{"compound": "NaIn3Sb2Te2", "space_group": "P-4m2, no. 115", "method": "DFT (r2SCAN)", "ρ [g cm⁻³]": 4.865, "avg. NN distance r_NN [Å]": 2.860, "unit-cell parameter a [Å]": 4.609, "unit-cell parameter c [Å]": 13.92, "average Na-site bond length (4 nearest neighbors) [Å]": 3.067}
{"compound": "MgCo4Te2Se3", "space_group": "P1, no. 1", "method": "DFT (PBEsol)", "ρ [g cm⁻³]": 6.812, "avg. NN distance r_NN [Å]": 2.325, "unit-cell parameter a [Å]": 5.645, "unit cell dimension b [Å]": 6.287, "unit-cell parameter c [Å]": 6.362, "average Co-site bond length (4 nearest neighbors) [Å]": 2.359}